Simulation summary

* Nb6PtAl (space group Pm-3): GAM electronic density of states near the Fermi level (within about 0.4 eV) 1.220 states/eV per atom
* tetragonal Ge5TeY8 (space group #82), silicon substitutional on germanium (site 1 of 2), 1 out of 10: MS-PBEl electronic density of states near the Fermi level (within about 0.4 eV) 0.667 states/eV per atom
* Ga2B5P6Sb (space group R3m), neutral P vacancy (site 6 of 6), 42-atom cell: GGA-PBEsol electronic density of states near the Fermi level (within about 0.4 eV) 0.112 states/eV per atom
* orthorhombic Ge2Nb9Pd25 (space group #71), middle dopant pair: optB88-vdW electronic density of states near the Fermi level (within about 0.4 eV) 0.535 states/eV per atom